Calculated properties

Crystal & System & Method & Remark & Result \\
\hline
α-cristobalite SiO2(101) with 4.9 single silanols per nm² & band of the rock of CH3 bonded to C (2 modes per cell) at the reacting site after the step O-H* + Ru(EtCp)(dmpd) → O-Ru(EtCp)* + Hdmpd (dmpd = 2,4-dimethylpentadienyl), 1.6 nm² cell & r2SCAN+rVV10 & such values missed their lab check in r2SCAN+rVV10; the product may have lower forms & harmonic wavenumber of the band's lowest mode 1069 cm-1; harmonic wavenumber of the band's highest mode 1093 cm-1 \\
H-passivated Si(111) surface with one H bonded to each top-layer Si & band of the bend of SiH bonded to three Si (8 modes per cell) at the reacting site after the step Si-H* + Hf(NEtMe)4 → Si-Hf(NEtMe)3* + HNEtMe, in-plane cell area of 1.2 nm² & r2SCAN+rVV10 & the product may have lower forms & harmonic wavenumber of the band's lowest mode 605 cm-1; harmonic wavenumber of the band's highest mode 646 cm-1 \\
clean AlAs(110) & band of the umbrella of CH3 bonded to C (3 modes per cell) at the reacting site after the step AsH2C(CH3)3(g) → AsHC(CH3)3* + H* (at two bonded surface atoms (bare Al and bare As)), in-plane cell area of 1.4 nm² & r2SCAN+rVV10 & the product may have lower forms & harmonic wavenumber of the band's lowest mode 1371 cm-1; harmonic wavenumber of the band's highest mode 1406 cm-1 \\
otherwise hydrogen-covered germanium (110) face & band of the rock of SiH3 bonded to Ge (2 modes per cell) at the reacting site before the step SiH3* → SiH* + H2(g) (at two bonded surface atoms (Ge-SiH3 and Ge-H)), in-plane cell area of 1.4 nm² & r2SCAN+rVV10 & - & harmonic wavenumber of the band's lowest mode 495 cm-1; harmonic wavenumber of the band's highest mode 512 cm-1 \\
hydroxyl-terminated monoclinic HfO$_{2}$($\bar{1}$11) with 2.3 terminal and 2.3 bridged OH per nm² & band of the Mo-Cl stretch of Cl bonded to Mo (mixed with the skeletal bend at Hf bonded to seven O; 2 modes per cell) at the reacting site after the step O-H* + MoO2Cl2 → O-MoO2Cl* + HCl, in-plane cell area of 1.3 nm² & r2SCAN+rVV10 & such values missed their lab check in r2SCAN+rVV10; the product may have lower forms; less sure, as it couples to atoms that were held & harmonic wavenumber of the band's lowest mode 406 cm-1; harmonic wavenumber of the band's highest mode 420 cm-1 \\
hydroxylated (0001) surface of α-Al$_{2}$O$_{3}$ at a bridging OH coverage of 15.3 nm⁻² & band of the O-H stretch of hydrogen-bonded OH bonded to two Al and Hf (2 modes per cell) at the reacting site after the step O-H* + Hf(MeCp)2Me(OMe) → O-Hf(MeCp)2(OMe)* + CH4, in-plane cell area of 1.4 nm² & r2SCAN+rVV10 & such values missed their lab check in r2SCAN+rVV10; the product may have lower forms & harmonic wavenumber of the band's lowest mode 3448 cm-1; harmonic wavenumber of the band's highest mode 3463 cm-1 \\
H-terminated 4H-SiC(000$\bar{1}$) with bilayer steps & band of the Si-H stretch of SiH bonded to three C (2 modes per cell) at the reacting site before the step H* + H* → H2(g) (at two neighbouring atoms of a step's edge (Si-H and Si-H); with very narrow terraces), in-plane cell area of 2.6 nm² & r2SCAN+rVV10 & - & harmonic wavenumber of the band's lowest mode 2129 cm-1; harmonic wavenumber of the band's highest mode 2137 cm-1 \\
(0001) surface of β-Si$_{3}$N$_{4}$ bearing 6.0 NH$_{2}$ and 6.0 NH per square nanometer & band of the antisymmetric deformation of CH3 bonded to C (mixed with the antisymmetric deformation of CH3 bonded to N; scissor of CH2 bonded to C and N; 7 modes per cell) at the reacting site after the step N-H* + Hf(NEtMe)4 → N-Hf(NEtMe)3* + HNEtMe, in-plane cell area of 1.5 nm² & r2SCAN+rVV10 & such values missed their lab check in r2SCAN+rVV10; the product may have lower forms & harmonic wavenumber of the band's lowest mode 1466 cm-1; harmonic wavenumber of the band's highest mode 1499 cm-1; harmonic wavenumber (as seen by a field normal to the surface) 1488 cm-1; harmonic wavenumber (as seen by a field parallel to the surface) 1479 cm-1 \\